Computed values

hydroxylated monoclinic HfO2(-111) surface (terminal OH 2.3 nm⁻², bridging OH 2.3 nm⁻²) after OH-to-F substitution of 3.1 nm⁻², recoil ejection of HfF from the surface, outward-normal kick to the whole HfF group incl. shared ligands, 6 Hf-O and 1 F-Hf bonds to the surface, Hf 2.66 Å below the highest atom, 1.31 nm² cell, 0 K, one trajectory, 22.49 eV recoil, departing fragment = kicked atoms plus ligands that stayed on them, minus any that broke away; r²SCAN molecular dynamics (remark: may be off, as the trajectory didn't conserve energy well); fragment rise at 259.3 fs: 6.51 angstrom
parallel bilayer of boron phosphide sliding from Ab Bc to Ab Ca stacking, bottom-up stacking notation, uppercase anions; r²SCAN+rVV10 (remark: not checked against measurements); second-order 2D elastic constant C11 of a single sheet: 154.1 N/m; second-order 2D elastic constant C12 of a single sheet: 39.8 N/m
reaction Ru(C6H6)(tmm)* → Ru(CH2C(CH)CH2)(C6H6)* + H* on Ru(0001) precovered with 7.5 CO per nm², 1.59 nm² cell, tmm: trimethylenemethane; harmonic transition-state theory on optB88-vdW//rev-vdW-DF2 (remark: the same calculation in rev-vdW-DF2 missed its lab check on clean surfaces' barriers; may be too fast, as any rise to the separated fragments isn't counted); log10 of the forward rate constant in s⁻¹ at 200 °C: 10.2; log10 of the forward rate constant in s⁻¹ at 300 °C: 10.7; log10 of the forward rate constant in s⁻¹ at 400 °C: 11.0
the reaction AlH3(N(CH3)3)* → AlH3* + N(CH3)3* on Mo(110) precovered with 2.3 (Cp) per nm², 1.75 nm² cell; r²SCAN+rVV10//rev-vdW-DF2 (remark: the same calculation in rev-vdW-DF2 missed its lab check on clean surfaces' barriers); E_a,app (from the gas-phase reactant): -2.53 eV
α-Al2O3 (R-3c), C on O's site next to Mg on Al's site, charge -1, spin 1, about C1 symmetry, nucleus: O with 4 Al at 1.85 to 1.97 Å, 2.69 Å from the atom with the most spin; PBEsol on HSE06 geometries; a_iso(¹⁷O): -13.9 MHz; ¹⁷O anisotropic hfi parameter (A∥ − a)/2: -3.67 MHz; ¹⁷O quadrupolar coupling constant C_Q: 2.05 MHz; site spin magnetisation (Voronoi-cell integration): 0.049 electrons
amorphous In-Ga-Zn oxide (In:Ga:Zn = 3:2:1), In atom (bonded to 6 O; to 5 O without the defect; 2.54 Å from the defect) at an O vacancy (charge +2; the missing O was bonded to 2 In and 1 Ga; nearest metals Ga at 2.3 Å, In at 2.5 Å, In at 2.6 Å, Zn at 2.9 Å and In at 3.1 Å); r²SCAN (remark: such values missed their lab check, which had only other elements; a learned potential made the glass); ¹¹⁵In quadrupolar coupling constant C_Q: 287 MHz; asymmetry parameter of the nuclear quadrupole interaction: 0.14
reaction intermediate of WBr5 + AlCl3 → WBr4Cl + AlBrCl2 (ligand exchange, gas phase), doublet, with both the old and the new bonds; ωB97X-D3(BJ); S − S(separated reactants) at 298 K and 1 bar: -181.8 J/(mol K); Hirshfeld group charge Q of the atoms originating from the first reactant: 0.16 e; N_α − N_β on the first reactant fragment: 0.97
rhombohedral yttrium oxide fluoride (R-3m), Au interstitial (Au_i); DD-RSH-CAM (remark: a lower state may be missing; spin-orbit coupling matters here, and is left out; less sure for a partly filled d or f shell; the host's gap may be too wide; this method missed its lab check); (3+/+) transition level above the valence band: 2.53 eV; (3+/+) transition level below the conduction band: 6.00 eV
3C-carborundum (F-43m), complex of a Si vacancy defect and a Sn dopant on a Si site (Vac_Si–Sn_Si), ground-state configuration along the migration path; HSE (remark: not checked against measurements); ΔV_rel (q = +1, E_F = E_V): -2.2 Å3; defect relaxation volume in charge state +1 at E_F = E_CBM: -2.6 Å3
hafnium zirconate (Pc), complex of an Y dopant on a Zr site and a La dopant on a Zr site (Y_Zr–La_Zr), polar orthorhombic phase, Hf and Zr in alternate (001) planes, charge 0, atom: O with 1 O at 1.50 Å, 1 Hf at 2.13 Å, 1 Y at 2.16 Å and 1 La at 2.96 Å, 2.2 Å from the defect; r²SCAN; ground-state Bader charge of O: -0.74 e; shift in the QTAIM atomic charge of O from its value in the defect-free crystal: 0.58 e
hafnium(IV) silicate (I4_1/amd), N interstitial migration, path: the lowest for long-range travel, charge +3; GGA-PBEsol (remark: not checked against measurements); lowest principal component of the activation elastic dipole tensor, transition state minus the orientation average of the ground state (positive if the crystal expands): -2.3 eV; intermediate principal component of the activation elastic dipole, saddle point minus orientation-averaged ground state (positive if it expands the crystal): 3.7 eV; largest principal value of the saddle-point elastic dipole tensor relative to the orientationally averaged ground-state dipole tensor (positive for lattice expansion): 7.4 eV
first intermediate in the cleavage of the Si–O bond of the SiO2 cluster model Si(OH)3-OSi(OH)3 by HF in aqueous solution, 2 further explicit waters, etchant at 1 mol/L, associative path; at this point: adduct; B3LYP-D4/C-PCM; Si(central)–O(leaving) bond length: 1.697 angstrom; length of the new Si-F bond: 1.744 angstrom; angle between the newly bound group and the leaving group at the reaction center: 175 °
bond scission of adsorbed CFO that gives CO* and F* on platinum (111); harmonic transition-state theory on rev-vdW-DF2 (remark: this method missed its lab check on barriers); log10 of the forward rate constant in s⁻¹ at 200 °C: 9.8; log10 of the forward rate constant in s⁻¹ at 300 °C: 10.3; log10 of the forward rate constant in s⁻¹ at 400 °C: 10.6; log10 of the reverse rate coefficient in s⁻¹ per surface site at 300 °C, for unit coverages of the reacting species: 8.5
lone Ni adatom on pristine Ge(100) (asymmetric dimers, p(2×2) periodicity), surface reaction allowed; HSE06+D3(BJ)//r²SCAN+rVV10 (remark: the same calculation in r2SCAN+rVV10 missed its lab check; an atom lies within the surface; it reacts with the surface, and a lower structure may well be missing); single-atom adsorption strength relative to the gas-phase atom (higher = more strongly bound): 3.73 eV
clean Pd(111) surface, As atom (bonded to 3 Pd of the surface) of reacted AsH3 (split into As (on Pd) and 3 × H (on Pd)), surface coverage 0.95 nm⁻²; RPBE ΔSCF on r²SCAN+rVV10 geometries (remark: not checked against measurements; other products may be lower); E_B(As 3d5/2) + Φ(adsorbate-free surface) − E_B(As 3d5/2 of As bonded to 3 H in gas-phase AsH3): -2.98 eV
indium gallium zinc oxide (P2/m), complex of a F interstitial and an Al dopant on a Ga site (F_i–Al_Ga), cation-ordered structure, total magnetic moment 2 μB for q = +1 and 1 μB for q = 0; r²SCAN (remark: the same atoms are lower as another defect; one charge would lose its carrier to a band; from an extrapolated curve; such barriers missed their lab check, and real ones can be far lower); height of the crossing point above the initial-state minimum in the configuration coordinate diagram, hole capture at q = 0: 0.24 eV; hole capture barrier from Marcus theory (initial charge state 0): 0.24 eV
Al4AsSb3 (P-43m), P interstitial (P_i), ordered phase of the alloy; DD-RSH-CAM (remark: a lower state may be missing; spin-orbit coupling matters here, and is left out; this method missed its lab check); (+/-) transition level above the valence band: 0.63 eV; (+/-) transition level below the conduction band: 0.85 eV
titanium (P6_3/mmc), P interstitial migration, highest TS for 3D diffusion, P coordination: 6 Ti, off-lattice host Ti; r²SCAN; lower P vibrational frequency ħω normal to the jump path in a rigid host lattice: 36 meV; vibrational quantum of P for the higher of two modes orthogonal to the reaction coordinate (rigid host): 57 meV
rutile SnO2 (P42/mnm), Mg on Sn's site, net spin 3 μB at charge +1 and 2 μB at charge 0; r²SCAN (remark: the same atoms are lower as another defect; the spin is unsure; one charge would lose its carrier to a band); generalized coordinate change ΔQ, charge states +1/0: 2.69 amu^½ Å; largest single-atom relaxation between charge states +1 and 0: 0.14 angstrom
As_Si at the coincidence-site-lattice interface between Si-terminated NiSi2(111) and O-terminated α-quartz SiO2(0001), interfacial solute density of one atom per 0.88 nm², 7:4 surface cells in coincidence at 19.1°, SiO2 side strained by 2.4% and 2.4%; RPBE (remark: not checked against measurements; an idealized interface, with no sites tried inside the SiO2; the partner has distorted); min E_seg vs. substitutional solute in bulk NiSi2 (E_seg < 0: segregation favored): -0.93 eV
gas-phase oxidative addition Mo(EtCp)2 + NH3 → MoH(EtCp)2(NH2); r²SCAN-D4//ωB97X-D3(BJ) (remark: the same calculation in ωB97M-V missed its lab check on transition metals' reaction enthalpies); heat of reaction ΔH at 298 K: -62.6 kJ mol⁻¹
Al(CH3CH(CH2)CH3)2(MeCp) adsorbed on Al-terminated D023-ZrAl3(110); detailed balance with unit sticking on rev-vdW-DF2 (remark: this method missed its lab check on binding energies); log₁₀ of the desorption rate coefficient in s⁻¹ at 200 °C: 5.7; log₁₀ of the desorption rate coefficient in s⁻¹ at 300 °C: 8.1; log₁₀ of the desorption rate coefficient in s⁻¹ at 400 °C: 9.7
HF2⁻ attack on a SiH2(GeH3)-GeH3 cluster representing SiGe with Si–Ge bond rupture in aqueous medium, 6 additional explicit water molecules, 1 M etchant, associative mechanism; ωB97M-V/C-PCM//B3LYP-D4 (remark: this method missed its lab check; in ωB97M-V/SMD it lies below a neighboring minimum, so is no barrier from that side); fourth transition-state free energy with respect to infinitely separated reactants (hydrogen transfer, 25 °C): 69.8 kJ mol⁻¹
AlN(10-10) surface with each top-layer Al capped by one NH2 and each top-layer N by one H, band of the twist of NH2 bonded to Al and Hf (mixed with the bend of NH bonded to three Al; one mode per cell) at the reacting site after the step N-H* + N-Hf(NH2)3* → (N)2Hf(NH2)2* + NH3 (earlier: HfCl4 binds at N-H and loses Cl as HCl, then NH3 replaces the grafted group's Cl with NH2, releasing HCl (three times)), simulation cell of 0.9 nm²; rev-vdW-DF2 (remark: not checked against measurements; the product may have lower forms); I_IR per cell (E ⊥ surface): 0.1 km/mol
Si_1 on monolayer MoTe2; transition-state theory on HSE06//r²SCAN+rVV10 with r²SCAN+rVV10's prefactor (remark: the same calculation in r2SCAN+rVV10 missed its lab check on barriers; functionals disagree on its spin); per-path rate constant for hopping in the lowest-barrier direction at 25 °C: 1.9e+10 s⁻¹
AlGa3P4 (P-43m), Pb dopant on a Ga site (Pb_Ga), chemically ordered alloy, elemental reservoirs (Δμ_i = 0 for all species); HSE (remark: not checked against measurements); formation energy with the Fermi level at midgap: 2.21 eV; thermodynamically stable charge state at E_F = E_VBM + E_g/2: 1 e; defect formation energy of the +1 charge state for E_F at the valence band edge: 1.06 eV; defect formation energy of the 0 charge state for E_F at the valence band edge: 2.76 eV; defect formation energy of the -1 charge state for E_F at the valence band edge: 4.80 eV
wurtzite gallium mononitride, complex of a Li dopant on a Ga site and an As dopant on a N site (Li_Ga–As_N), charge -1, spin 1/2, about C3v symmetry, nucleus: As with 3 Ga at 2.30 Å and 1 Li at 2.39 Å, part of the defect and with the most spin; r²SCAN on HSE06 geometries (remark: the isotropic part lacks core polarization; in a test radical the isotropic part was over 25% off the all-electron value); ⁷⁵As isotropic hyperfine coupling constant a_iso: 590 MHz; b(⁷⁵As) (anisotropic hf term, A∥ = a + 2b): 171 MHz
amorphous In-Ga-Zn oxide (In:Ga:Zn = 1:3:6), O atom (bonded to 1 Ga and 3 Zn; 3.21 Å from the defect) at an O vacancy holding one H (charge -1; as H on metal; the missing O was bonded to 1 In, 1 Ga and 2 Zn; nearest metals Zn at 1.9 Å, Zn at 2.0 Å, Ga at 2.0 Å, In at 2.2 Å and Zn at 2.8 Å); HSE06 on r²SCAN geometries (remark: such values missed their lab check; a learned potential made the glass; it may ionize in a larger cell; metals trap two of the electrons, and in HSE06 such forms are almost never as stable as charge +1); ¹⁷O QCC (C_Q): -2.92 MHz
polar orthorhombic (Pca21) Hf0.5Zr0.5O2 with Ba on 3.12% of the cation sites and compensating vacancies on 1.56% of the O sites, (001)-oriented film at +3% epitaxial strain, biaxial, one Zr16Hf15BaO63 special quasirandom structure, uniform switching through the Pbcm phase, oxygen ions passing through the cation planes; DFT-LDA (remark: not checked against measurements); energy barrier for polarization reversal: 139.1 meV per formula unit; end-point energy difference of the switching path (final minus initial) at fixed dopant arrangement: 0.8 meV per formula unit; P_s = ΔP/2 along the c axis: 67.7 μC/cm²
GeSe2 with an amorphous structure, one CO2 molecule, static, min.-energy site, 1 cell, d(center–nearest atom) = 3.47 Å in pristine glass, min. contact d(O···Se) = 3.31 Å; r²SCAN+rVV10 (remark: a learned potential made the glass); sum of the net Bader charges of the molecule's atoms: -0.07 e; maximum bond length in the molecule: 1.171 angstrom; maximum atomic displacement of the glass: 0.06 angstrom; glass strain energy: 0.01 eV
Al-doped tetragonal (P42/nmc) ZrO2 with Al on 12.5% of cation sites and compensating vacancies on 3.12% of O sites, epitaxial constraint: polar phase (001), biaxial strain +2%, orientation of lowest energy for this phase, 1 SQS, Zr28Al4O62; DFT-LDA (remark: the same calculation in r2SCAN+rVV10 missed its lab check; the tetragonal cell is distorted, and is tetragonal only on average); energy relative to the monoclinic film: 24.8 meV per formula unit
anatase (titanium(IV) oxide), K interstitial migration, path: the lowest for long-range travel, charge +1; GGA-PBEsol (remark: not checked against measurements); lowest principal component of the activation elastic dipole tensor, transition state minus the orientation average of the ground state (positive if the crystal expands): -7.2 eV; intermediate principal component of the activation elastic dipole, saddle point minus orientation-averaged ground state (positive if it expands the crystal): 1.9 eV; largest principal value of the saddle-point elastic dipole tensor relative to the orientationally averaged ground-state dipole tensor (positive for lattice expansion): 19.2 eV